Computed values

Co9Mg5Sb7 (space group P-6, No. 174) by GGA-PBEsol => enthalpy of formation -0.1 eV per atom